{"formula": "a free-standing (100) film of 8 cation layers cut from rock salt (Fm-3m) ZnO", "case": "2×2 cell, with 4 H2O taken up on each face per 36 Å² cell", "xc": "r²SCAN+rVV10", "remark": "not checked against measurements", "mean cation–O bond length for 5-coordinate O at the surface [Å]": 2.04, "⟨q_Bader⟩ of surface O_5c [e]": -1.29, "avg. M–OH bond length (surface OH, bound to 1 cation) [Å]": 1.99, "mean Bader charge of surface μ_1-OH [e]": -0.69, "average bond length d_avg between surface OH and its 5 coordinating cations [Å]": 2.26, "average q_Bader of surface OH bound to 5 cations [e]": -0.69}